Calculated properties

DFT-r2SCAN gives KReN2 (space group P63/mmc) (elements: metals) an E_form of the lowest-energy stoichiometric antisite pair of 11.87 eV.

DFT-r2SCAN predicts that FeCo4Ga (space group C2/m) has an E_form of the lowest-energy stoichiometric antisite pair of 0.01 eV.

DFT-r2SCAN predicts that PrRu₂Si₂ (space group I4/mmm, #139) (elements: metals) has an E_form of the lowest-energy stoichiometric antisite pair of 3.82 eV.

DFT-r2SCAN gives Sc₂TeS₂ (space group Fddd, #70) (elements: metals) (remark: another defect is cheaper) an E_form of the lowest-energy stoichiometric antisite pair of 6.47 eV.

DFT-r2SCAN predicts that Mn8Co13Sb8 (space group I-4m2) (elements: metals) has an E_form of the lowest-energy stoichiometric antisite pair of 1.20 eV.

DFT-r2SCAN predicts that PrMnNi4 (space group F-43m) (elements: metals) has an E_form of the lowest-energy stoichiometric antisite pair of 0.46 eV.

DFT-r2SCAN gives tau-MnAl (space group P4/mmm) an E_form of the lowest-energy stoichiometric antisite pair of 1.10 eV.

DFT-r2SCAN gives Ga₂Hf₅N₃ (space group R-3m, #166) an E_form of the lowest-energy stoichiometric antisite pair of 3.76 eV.

DFT-r2SCAN gives CoGa₄ (space group R-3m, #166) (remark: another defect is cheaper) an E_form of the lowest-energy stoichiometric antisite pair of 1.95 eV.

r²SCAN+rVV10 gives Ba₂InAs₂F (space group P4₂/mcm, #132) (elements: metals) (remark: another defect is cheaper) an E_form of the lowest-energy stoichiometric antisite pair of 3.33 eV.

DFT-r2SCAN predicts that OsSi₂P₄ (space group P1, #1) (elements: metals) has an E_form of the lowest-energy stoichiometric antisite pair of 3.56 eV.

r²SCAN+rVV10 gives Ra2InSb2F (space group P-4m2) an E_form of the lowest-energy stoichiometric antisite pair of 2.31 eV.

DFT-r2SCAN predicts that Co₂ZrGe (space group P6₃/mmc, #194) has an E_form of the lowest-energy stoichiometric antisite pair of 1.33 eV.

DFT-r2SCAN gives Heusler Co2TiSn (space group Fm-3m) (elements: metals) an E_form of the lowest-energy stoichiometric antisite pair of 2.23 eV.

DFT-r2SCAN predicts that Cu₂HgIn₂S₅ (space group Cm, #8) has an E_form of the lowest-energy stoichiometric antisite pair of 0.07 eV.

DFT-HSE06 gives cadmium diarsenide (space group I4₁22, #98) (elements: metals) an E_form of the lowest-energy stoichiometric antisite pair of 2.43 eV.

DFT-r2SCAN gives NiAs-type AlAs (space group P63/mmc) an E_form of the lowest-energy stoichiometric antisite pair of 2.95 eV.

DFT-r2SCAN gives Ba₅Mg₁₉Ge₁₂ (space group P-62m, #189) (elements: metals) an E_form of the lowest-energy stoichiometric antisite pair of 1.74 eV.

DFT-r2SCAN gives TiTcSi (space group P-62m, #189) (elements: metals) an E_form of the lowest-energy stoichiometric antisite pair of 2.12 eV.

DFT-r2SCAN predicts that Tb₄Ru₇Si₆ (space group Im-3m, #229) (elements: metals) has an E_form of the lowest-energy stoichiometric antisite pair of 1.37 eV.

DFT-r2SCAN predicts that Ac₂Al₉ (space group I4/mmm, #139) (elements: metals) has an E_form of the lowest-energy stoichiometric antisite pair of 2.13 eV.

DFT-r2SCAN gives calcium bismuth titanate (space group Cmc2₁, #36) (elements: metals) an E_form of the lowest-energy stoichiometric antisite pair of 0.18 eV.

DFT-r2SCAN gives Sc₇Ge₄ (space group C2/m, #12) (elements: metals) an E_form of the lowest-energy stoichiometric antisite pair of 2.19 eV.

DFT-r2SCAN gives Zr₃Ni₄Sn₃ (space group I-4m2, #119) (elements: metals) (remark: another defect is cheaper) an E_form of the lowest-energy stoichiometric antisite pair of 3.40 eV.

DFT-HSE06 predicts that ZnAu2GeO4 (space group I-42d) (elements: metals) has an E_form of the lowest-energy stoichiometric antisite pair of 2.05 eV.

DFT-r2SCAN predicts that InRe3N6 (space group P6322) (elements: metals) has an E_form of the lowest-energy stoichiometric antisite pair of 6.63 eV.

DFT-r2SCAN predicts that nickel ferrite (space group P4₁22, #91) (elements: metals) has an E_form of the lowest-energy stoichiometric antisite pair of 0.13 eV.

DFT-r2SCAN predicts that GaPaSe₄ (space group P4/nbm, #125) (elements: metals) has an E_form of the lowest-energy stoichiometric antisite pair of 2.58 eV.

DFT-r2SCAN predicts that Mn2As (space group F-43m) (elements: metals) has an E_form of the lowest-energy stoichiometric antisite pair of 2.11 eV.

DFT-r2SCAN predicts that MnFe₆Ga₆ (space group Immm, #71) (remark: another defect is cheaper) has an E_form of the lowest-energy stoichiometric antisite pair of 0.89 eV.

DFT-r2SCAN predicts that Fe3SnGe (space group R-3m) has an E_form of the lowest-energy stoichiometric antisite pair of 0.44 eV.

DFT-r2SCAN gives Fe₂Ag₃B (space group P2₁/m, #11) (elements: metals) an E_form of the lowest-energy stoichiometric antisite pair of 1.21 eV.